Compound  Space group  Case  Method  Remark  Result
Sc₂PdAg  Fm3̄m  (1 1 0) surface, 9.4 Å thick film  vdW-DF3-opt2  -  density of electronic states g(E) within roughly 0.2 eV on either side of the Fermi level 0.929 states/eV per atom
Sc₄BiTeSe₂  I4̄m2  -  LDA  doubtful: it includes the strain energy of another functional's geometry  ΔEf -1.32 eV atom⁻¹
Zr₄Pd₄In₂BiSb  I4̄  -  PBEsol  -  cell volume per atom 21.2 Å³/atom
Cu₂HfS₂Se  P1̄  Br-on-Se substitution, substituted fraction x = 1/4  HSE06  doubtful: it includes the strain energy of another functional's geometry  energy of substitution 1.38 eV
TiVCoAl  F4̄3m  -  MACE-MPA-0+D3(BJ) (machine-learned potential)  -  lowest Γ-point phonon frequency excluding acoustic modes (imaginary reported as negative) 188.7 cm-1
V2W2CN3  Fmm2  neutral W vacancy, 24-atom cell, from the pure elements  vdW-DF  doubtful: it includes the strain energy of another functional's geometry  formation enthalpy 1.73 eV
HfTaSnSe₆  P3m1  vanadium-on-Ta substitution, substituted fraction x = 1/4  HSE06+D3(BJ)  -  net spin magnetization integrated over the cell 2 Bohr magnetons; highest spin magnetic moment among all atomic sites 1.897 Bohr magnetons
Ag₃TeSeS₂F  Cm  -  r2SCAN  -  directionally averaged hole effective mass (harmonic mean) 0.830 m₀; optical transition energy (median) 4.506 eV
InBiO₄  P2/c  Ga-on-In substitution, substituted fraction x = 1/4  LDA  doubtful: it includes the strain energy of another functional's geometry  energy of substitution -0.40 eV
FeTi₂Si₂  P4/mbm  -  PBEsol  -  net magnetic moment μ 0.16 μ_B/atom
Sr₂CuO₂ClI  I4mm  (1 0 0) surface, 5.9 Å thick film  HISS  -  calculated bandgap 0.00 eV
YZr₃Al₈  R3m  neutral Zr-site vacancy (next to 12 Al, 3 Y and 1 Zr), 36-atom supercell, referenced to the pure elements  SG4  doubtful: it includes the strain energy of another functional's geometry  formation enthalpy 2.15 eV
MgCu2SiS4  Pmn21  Ga substituting for Mg, 1 in 4  HSE06  -  calculated energy of the lowest unoccupied state relative to the highest occupied state 0.656 eV; net spin magnetization integrated over the cell 1 Bohr magnetons; highest spin magnetic moment among all atomic sites 0.263 Bohr magnetons
MgPd₂In  P4/mmm  -  HSE06  -  calculated bandgap 0.00 eV
Sr₄Zn₃Ga  Pmm2  neutral interstitial Ga, 32-atom supercell, referenced to the pure elements  r2SCAN+SOC  doubtful: it includes the strain energy of another functional's geometry  formation enthalpy 0.07 eV
BeZnSe₂  Pna2₁  -  TPSSh  -  calculated widest gap in the density of states around EF 3.415 eV; calculated energy of the lowest unoccupied state relative to the highest occupied state 3.415 eV
Ba3Pt3Ga  P-1  Sr substituting for Ba (next to 2 Ga and 6 Pt), 1 in 12  BEEF-vdW  -  density of electronic states g(E) within roughly 0.4 eV on either side of the Fermi level 0.453 states/eV per atom
SrAgSi  I4̄m2  Pd-on-Ag substitution, substituted fraction x = 1/10  r2SCAN+SOC  -  density of electronic states g(E) within roughly 0.4 eV on either side of the Fermi level 0.519 states/eV per atom
Ca2SnBiO6  R3  neutral H interstitial, 30-atom cell, from the pure elements  PET-OMAD-S (machine-learned potential)  -  formation enthalpy 0.86 eV
MoVS₃Se  P3m1  neutral Mo-site vacancy (next to 3 S and 3 Se), 36-atom supercell, referenced to the pure elements  rVV10  -  formation enthalpy 5.07 eV
NiAu  P4/nmm  (1 1 0) surface, 8.0 Å thick film  r2SCAN  -  density of electronic states g(E) within roughly 0.2 eV on either side of the Fermi level 0.648 states/eV per atom; highest spin magnetic moment among all atomic sites 0.856 Bohr magnetons
Li₃Ag₆Au₂  C2/m  -  PBEsol  -  density of electronic states g(E) within roughly 0.4 eV on either side of the Fermi level 0.265 states/eV per atom; ΔE_mix vs. C2/m Li₃Au₈ and C2/m Li₃Ag₈ -22.73 meV/atom
Y₃GeC  Cmcm  (1 0 0) surface, 5.5 Å thick film  mBEEF  doubtful: it includes the strain energy of another functional's geometry  surface energy per unit area 1.27 J m⁻²
YTlGeBr6  P312  -  mBEEF  doubtful: it includes the strain energy of another functional's geometry  ΔEf -1.46 eV atom⁻¹